First-principles data

We ran r²SCAN-D4//ωB97X-D3(BJ) on the electron-attachment-induced fragmentation of vapor-phase SiO2 into SiO⁻ and neutral O (remark: not checked against measurements) and found that its thermodynamic threshold (T = 0 K) is 4.28 eV.

We ran transition-state theory on PBE0-D3(BJ) on the gas-phase reaction SbH2Et → SbH + C2H6 (remark: not checked against measurements; the products need a change of spin) and found that its base-10 logarithm of the high-pressure limiting rate constant (in s⁻¹) at 200 °C is -5.7, its base-10 logarithm of the high-pressure limiting rate constant (in s⁻¹) at 300 °C is -2.4 and its base-10 logarithm of the high-pressure limiting rate constant (in s⁻¹) at 400 °C is 0.0.